Computed values

Q: What does DFT (PBEsol) give for Mo substituting for In (site 1 of 3) in In7Te10 in R32 (1 in 14)?
A: The energy of substitution is 3.29 eV.